Computed values

Crystal & Space group & Case & Method & Remark & Net spin on the atom (in its Voronoi cell) [electrons] \\
\hline
HfO2 & Pca21 & W on Hf's site, charge -3, spin 1/2, about C1 symmetry, nucleus: W with 5 O at 2.03 to 2.32 Å and 1 Hf at 2.92 Å, part of the defect and with the most spin & DD-PBE0 on HSE06 geometries & the electron may be partly the host's own & 0.832 \\
4H-carborundum & - & substitutional vanadium on the silicon site paired with substitutional scandium on the silicon site, 4H polytype, charge -1, spin 1/2, on the quasi-cubic site of Si and the quasi-cubic site of Si, about C1 symmetry, nucleus: Si with 4 C at 1.82 to 1.89 Å, 3.14 Å from the atom with the most spin & DD-PBE0 on HSE06 geometries & - & 0.010 \\